Calculations on Tl₂TiI₂Cl₄ (I4/mmm, No. 139) with r²SCAN+rVV10 shifted to the HSE06 gap yield a refractive index n (λ → ∞) of 2.33, an ε_inf of 5.44, an index of refraction at 589 nm of 2.64, a zero-frequency electronic birefringence Δn(0) of 0.053, a birefringence at 589 nm of 0.028 and an energy at which direct absorption first reaches 1 per micrometre of 2.34 eV. With r²SCAN shifted to the HSE06 gap, we obtain for RbNpN2 (C2/m) a refractive index n (λ → ∞) of 2.31, an ε_inf of 5.36, an index of refraction at 589 nm of 2.58, a zero-frequency electronic birefringence Δn(0) of 0.655, a birefringence at 589 nm of 1.002 and an energy at which direct absorption first reaches 1 per micrometre of 2.13 eV. With r²SCAN shifted to the HSE06 gap + spin-orbit coupling, we obtain for Bi₂Se₃ (R3̄c, No. 167) a refractive index n (λ → ∞) of 4.37, an ε_inf of 19.1, an index of refraction at 589 nm of 4.47, a zero-frequency electronic birefringence Δn(0) of 0.039, a birefringence at 589 nm of 0.186 and an energy at which direct absorption first reaches 1 per micrometre of 0.81 eV. In the lab, Bi2Se3 (R-3m) shows an electronic permittivity of 29 (in the basal plane). Calculations on Cs₃Re₂OCl₁₀ (I4/mmm, No. 139) with r²SCAN+rVV10 shifted to the HSE06 gap yield a refractive index n (λ → ∞) of 1.98, an ε_inf of 3.92, an index of refraction at 589 nm of 2.12, a zero-frequency electronic birefringence Δn(0) of 0.330, a birefringence at 589 nm of 0.573 and an energy at which direct absorption first reaches 1 per micrometre of 1.73 eV. Calculations on Tl2MnCrF6 (I4/mmm) with r²SCAN+U shifted to the HSE06 gap yield a refractive index n (λ → ∞) of 1.79, an ε_inf of 3.20, an index of refraction at 589 nm of 1.83, a zero-frequency electronic birefringence Δn(0) of 0.013, a birefringence at 589 nm of 0.010 and an energy at which direct absorption first reaches 1 per micrometre of 3.29 eV. With r²SCAN shifted to the HSE06 gap + spin-orbit coupling, we obtain for Ca4BiPO (I4mm) a refractive index n (λ → ∞) of 2.73, an ε_inf of 7.44, an index of refraction at 589 nm of 3.16, a zero-frequency electronic birefringence Δn(0) of 0.072, a birefringence at 589 nm of 0.140 and an energy at which direct absorption first reaches 1 per micrometre of 1.50 eV. With r²SCAN+rVV10 shifted to the HSE06 gap, we obtain for C₁₂H₁₀CoN₆O₆ (P2₁/c, No. 14) a refractive index n (λ → ∞) of 1.70, an ε_inf of 2.89, an index of refraction at 589 nm of 1.73, a zero-frequency electronic birefringence Δn(0) of 0.226, a birefringence at 589 nm of 0.250 and an Abbe number (ν_d) of 35. With r²SCAN+rVV10 shifted to the HSE06 gap, we obtain for Rb2H2Se (C2/c) a refractive index n (λ → ∞) of 1.84, an ε_inf of 3.38, an index of refraction at 589 nm of 1.91, a zero-frequency electronic birefringence Δn(0) of 0.039, a birefringence at 589 nm of 0.051 and an Abbe number (ν_d) of 15. Calculations on LiSeBr4 (P-1) with r²SCAN+rVV10 shifted to the HSE06 gap yield a refractive index n (λ → ∞) of 3.20, an ε_inf of 10.2, a zero-frequency electronic birefringence Δn(0) of 1.667, a birefringence at 589 nm of 2.688, an energy at which direct absorption first reaches 1 per micrometre of 1.12 eV and a calculated absorption onset relative to the band gap of 0.24 eV. With r²SCAN+rVV10 shifted to the HSE06 gap, we obtain for Rb₂KInBr₄ (P2/m, No. 10) a refractive index n (λ → ∞) of 1.78, an ε_inf of 3.17, an index of refraction at 589 nm of 1.83, a zero-frequency electronic birefringence Δn(0) of 0.008, a birefringence at 589 nm of 0.007 and an Abbe number (ν_d) of 19. Calculations on CaN (C2/m) with r²SCAN shifted to the HSE06 gap yield a refractive index n (λ → ∞) of 2.59, an ε_inf of 6.70, an index of refraction at 589 nm of 2.05, a zero-frequency electronic birefringence Δn(0) of 0.303, a birefringence at 589 nm of 0.749 and an energy at which direct absorption first reaches 1 per micrometre of 1.28 eV. Calculations on La6WO12 (R-3) with r²SCAN shifted to the HSE06 gap yield a refractive index n (λ → ∞) of 2.05, an ε_inf of 4.19, an index of refraction at 589 nm of 2.10, a zero-frequency electronic birefringence Δn(0) of 0.042, a birefringence at 589 nm of 0.045 and an Abbe number (ν_d) of 30. Calculations on Co₂InSnO₆ (R3, No. 146) with r²SCAN+U shifted to the HSE06 gap yield a refractive index n (λ → ∞) of 2.19, an ε_inf of 4.81, an index of refraction at 589 nm of 2.29, a zero-frequency electronic birefringence Δn(0) of 0.051, a birefringence at 589 nm of 0.056 and an Abbe number (ν_d) of 15. Calculations on CsHg₄I (F4̄3m, No. 216) with r²SCAN shifted to the HSE06 gap yield a refractive index n (λ → ∞) of 2.97, an ε_inf of 8.81, an index of refraction at 589 nm of 3.89, an energy at which direct absorption first reaches 1 per micrometre of 1.19 eV, a calculated absorption onset relative to the band gap of 0.30 eV and an energy at which direct absorption first reaches 10 per micrometre of 2.11 eV. With r²SCAN shifted to the HSE06 gap, we obtain for BaPtWO₆ (P312, No. 149) a refractive index n (λ → ∞) of 2.16, an ε_inf of 4.66, an index of refraction at 589 nm of 2.25, a zero-frequency electronic birefringence Δn(0) of 0.216, a birefringence at 589 nm of 0.259 and an Abbe number (ν_d) of 16. Calculations on Li4HoTm3S8 (R-3m) with r²SCAN shifted to the HSE06 gap yield a refractive index n (λ → ∞) of 2.32, an ε_inf of 5.38, an index of refraction at 589 nm of 2.43, a zero-frequency electronic birefringence Δn(0) of 0.095, a birefringence at 589 nm of 0.117 and an Abbe number (ν_d) of 16. Calculations on Bi₃AsS₆ (Cmc2₁, No. 36) with r²SCAN+rVV10 shifted to the HSE06 gap yield a refractive index n (λ → ∞) of 3.35, an ε_inf of 11.2, an index of refraction at 589 nm of 4.46, a zero-frequency electronic birefringence Δn(0) of 0.185, a birefringence at 589 nm of 0.759 and an energy at which direct absorption first reaches 1 per micrometre of 2.08 eV. With r²SCAN+U shifted to the HSE06 gap, we obtain for KTaVO₅ (C2/c, No. 15) a refractive index n (λ → ∞) of 2.06, an ε_inf of 4.26, an index of refraction at 589 nm of 2.20, a zero-frequency electronic birefringence Δn(0) of 0.096, a birefringence at 589 nm of 0.207 and an energy at which direct absorption first reaches 1 per micrometre of 2.38 eV. With r²SCAN+rVV10 shifted to the HSE06 gap, we obtain for LiMgBr₃ (C2/m, No. 12) a refractive index n (λ → ∞) of 1.84, an ε_inf of 3.37, an index of refraction at 589 nm of 1.87, a zero-frequency electronic birefringence Δn(0) of 0.006, a birefringence at 589 nm of 0.006 and an Abbe number (ν_d) of 37. Calculations on spinel MgCo₂O₄ with r²SCAN+U shifted to the HSE06 gap yield a refractive index n (λ → ∞) of 2.18, an ε_inf of 4.76, an index of refraction at 589 nm of 2.26, an Abbe number (ν_d) of 20, an energy at which direct absorption first reaches 1 per micrometre of 4.21 eV and a calculated absorption onset relative to the band gap of 0.06 eV. Calculations on Rb₂KZn₂F₇ (I4/mmm, No. 139) with r²SCAN shifted to the HSE06 gap yield a refractive index n (λ → ∞) of 1.47, an ε_inf of 2.17, an index of refraction at 589 nm of 1.48, a zero-frequency electronic birefringence Δn(0) of 0.000, a birefringence at 589 nm of 0.000 and an Abbe number (ν_d) of 96. Calculations on Fr₂RbYBr₆ (Fm3̄m, No. 225) with r²SCAN+rVV10 shifted to the HSE06 gap yield a refractive index n (λ → ∞) of 1.71, an ε_inf of 2.93, an index of refraction at 589 nm of 1.74, an Abbe number (ν_d) of 32, an energy at which direct absorption first reaches 1 per micrometre of 5.50 eV and a calculated absorption onset relative to the band gap of 0.23 eV. With r²SCAN shifted to the HSE06 gap, we obtain for Gd(SH)S (P2₁/m, No. 11) a refractive index n (λ → ∞) of 2.31, an ε_inf of 5.35, an index of refraction at 589 nm of 2.43, a zero-frequency electronic birefringence Δn(0) of 0.094, a birefringence at 589 nm of 0.117 and an Abbe number (ν_d) of 15. With r²SCAN shifted to the HSE06 gap + spin-orbit coupling, we obtain for CdZnTe₂ (R3m, No. 160) a refractive index n (λ → ∞) of 2.72, an ε_inf of 7.40, an index of refraction at 589 nm of 3.02, a zero-frequency electronic birefringence Δn(0) of 0.024, a birefringence at 589 nm of 0.069 and an energy at which direct absorption first reaches 1 per micrometre of 1.56 eV.